Calculated properties

r2SCAN predicts that the Sn_Ta defect (next to 12 Co and 4 Ta) in TiTa3Co8 [P-4m2, no. 115] (sublattice concentration 1/6) has a ΔE_sub of 0.5 eV.
r2SCAN predicts that the N_O defect (next to 6 Cd) in ordered Cd0.8Hg0.2O [C2/m, no. 12] (sublattice concentration 1/15) has a DOS near E_F (about ±0.4 eV) of 0.298 states/eV per atom.
HSE06 predicts that the Vac_Si^× defect (site 4 of 7) in ordered Ge0.1875Si0.8125 [C2, no. 5] (48 atoms/cell) has a computed HOMO-LUMO energy gap ΔE_HL of 0.000 eV.
r2SCAN predicts that Sc6Sb2As3Te [C2/m, no. 12] has an a-axis lattice constant of 17.55 Å, a b of 3.993 Å and a c of 8.070 Å.
rev-vdW-DF2 predicts that a BaCuSi(100) slab [P4/nmm, no. 129] (film 6.2 angstroms in thickness) (remark: doubtful: it includes the strain energy of another functional's geometry) has a surface energy γ of 0.7 J m-2.
PBEsol gives a (10-10) film of Ni2InGa2 (about 11 Å thick (on the ordered crystal's own axes), with Al for the outermost Ga) an average nearest-neighbour interatomic distance of 2.389 Å, a vertical distance between the top and bottom atoms of 9.454 Å and a substituent–host NN distance in the slab of 2.328 Å.
r2SCAN gives P substituting for C (next to 3 Hf and 3 Zr) in Hf4Zr3C2N5 [Cm] (1 in 6) an a-axis lattice constant of 5.661 Å, a b of 3.268 Å, a c of 18.72 Å, an average distance from the impurity site to the 6 nearest atoms of 2.467 Å and a ΔV/V (per-atom volumes) of 1.953 %.
r2SCAN predicts that the Lu_Y defect in CrB-type yttrium monosilicide [Cmcm, no. 63] (sublattice concentration 1/16) has an a-axis lattice constant of 4.274 Å, a b of 10.55 Å, a c of 3.833 Å, an average distance from the impurity site to the 7 nearest atoms of 2.984 Å and a ΔV/V (per-atom volumes) of -0.546 %.
optPBE-vdW predicts that ordered Hf0.5Ti0.5IrNi2Ge2 [I4mm, no. 107] has an enthalpy of formation of -0.3 eV atom⁻¹.
MEAM (force field) gives a TiV3(001) slab [Cmcm, no. 63] (film 8.4 angstroms in thickness) a surface energy γ of 2.6 J m-2.
HSE06 gives BeZnTe2 [Pmn21, no. 31] an enthalpy of formation of -0.5 eV atom⁻¹.
rev-vdW-DF2 predicts that a sheet of ZrSnS4 [C2/c] (1 layer) has a cleavage energy E_cl of 0.3 J m-2.
r2SCAN gives ordered Mg0.5Cd0.5S0.5Te0.5 [Pmm2, no. 25] a computed largest energy gap near the Fermi level of 1.553 eV and a computed HOMO-LUMO energy gap ΔE_HL of 1.553 eV.
optB88-vdW gives B19 MoRh a DOS near E_F (about ±0.2 eV) of 0.807 states/eV per atom and an avg. Fermi velocity v_F of 5.077 10⁵ m/s.
PBEsol predicts that ordered Mg0.8Zn0.2In [P-1, no. 2] (remark: without LO-TO splitting) has an ω_max(Γ) of 225 1/cm.
PET-OMat-S (machine-learned potential) predicts that ordered Mg0.2Zn0.8Se0.8Te0.2 [Imm2, no. 44] has a K_0 of 50 GPa.
HISS gives the Sn_Sb defect (4-fold site) in Ru9Zn7Sb8 [Fm-3m, no. 225] (sublattice concentration 1/8) a DOS near E_F (about ±0.4 eV) of 0.428 states/eV per atom.
PBEsol predicts that N substituting for O (next to 1 Nb and 2 V) in VNbO4 [I-4m2] (1 in 20) has a spin polarization near E_F of 69.71 %, a net magnetic moment of the simulation cell (spin only) of 6.042 Bohr magnetons and a highest spin magnetic moment among all atomic sites of 1.275 Bohr magnetons.
HSE06 predicts that YMoO3 [Pnma, no. 62] (remark: not the ground state) has an a-axis lattice constant of 5.769 Å, a b of 7.837 Å, a c of 5.395 Å, a crystal density of 6.340 g cm⁻³, an average nearest-neighbour interatomic distance of 2.128 Å and a minimum interatomic distance of 2.099 Å.
r2SCAN predicts that Ca2Zn3Ga4Sn [P-4m2, no. 115] has an a-axis lattice constant of 4.227 Å and a c of 11.18 Å.
PBEsol gives the (110) surface of Rb2AgRhCl6 [Fm-3m] (14.0 Å film) a surface energy γ of 0.3 J m-2.
PBEsol gives a W3Si4(100) slab [I4/mmm, no. 139] (film 7.9 angstroms in thickness) a surface energy γ of 3.2 J m-2.
WC predicts that MnPd9Au2 [P4/mmm] has a DOS near E_F (about ±0.4 eV) of 1.100 states/eV per atom and a highest spin magnetic moment among all atomic sites of 3.909 Bohr magnetons.
r2SCAN predicts that the (100) surface of Ta4WC5 [C2/m] (18.0 Å film) has a DOS near E_F (about ±0.2 eV) of 0.335 states/eV per atom.
LDA predicts that Se substituting for O in RaPdO2 [Cmcm] (1 in 16) (remark: doubtful: it includes the strain energy of another functional's geometry) has a ΔE_sub of 2.3 eV.
HSE06 predicts that a Sc2Ge2Se5(010) slab [Cm, no. 8] (film 5.5 angstroms in thickness) has a surface energy γ of 0.2 J m-2.
PET-OMat-S (machine-learned potential) gives the Vac_Se^× defect (site 2 of 2) in ordered CdS0.5Se0.5 [P-1, no. 2] (supercell size: 36 atoms, reference: pure elements) an E_f of 1.5 eV.
rVV10 gives Mo3VSe3Te5 [P3m1, no. 156] an a-axis lattice constant of 3.516 Å and a c of 27.46 Å.
r2SCAN gives the Zr_Ta defect (16-fold site) in tantalum metal [P63/mmc, no. 194] (sublattice concentration 1/36) an a-axis lattice constant of 5.455 Å, a c of 8.695 Å, an average distance from the impurity site to the 16 nearest atoms of 3.229 Å and a ΔV/V (per-atom volumes) of 0.638 %.
HISS predicts that the Au_Ni defect (site 2 of 2) in Pt2Ni3Cu5 [P-6m2, no. 187] (Au doping level: 16.7%) has a DOS near E_F (about ±0.4 eV) of 0.253 states/eV per atom and a highest spin magnetic moment among all atomic sites of 1.314 Bohr magnetons.
r2SCAN predicts that Ag2Al2S3Te [C2] has an enthalpy of formation of -0.8 eV atom⁻¹.
PBEsol+D3 predicts that As substituting for Te (site 1 of 4) in Cd10SSe5Te4 [P1] (1 in 8) (remark: doubtful: the moment doesn't fit the electron count, so bands are partly filled on this k-mesh) has a computed HOMO-LUMO energy gap ΔE_HL of 0.000 eV.